Calculated properties

IrCoRh2Mn2Si2 (P-4m2, No. 115) was studied in HSE06 (remark: doubtful: it includes the strain energy of another functional's geometry), where its energy of mixing from MnRhCoSi and MnRhIrSi in the F-43m structure equals -16.79 meV/atom.